r²SCAN gives TaHfInC [P-3m1] an E_form of -0.66 eV atom⁻¹.
rVV10 predicts that Ag3InGa2S6 [C2/m] (remark: doubtful: it includes the strain energy of another functional's geometry) has an E_form of -0.44 eV atom⁻¹.